DFT results

## InAu5Te (P4/mmm)
DFT (r2SCAN) results
N(E_F): 0.34 per eV per atom